Computed values

When Ti3NbO8 [C2/m] (-2.4% biaxial strain in the (100) plane) is calculated with r²SCAN, the strain energy is 12.25 meV atom⁻¹ and the mean in-plane stress σ∥ (positive = tensile) is -7.392 GPa.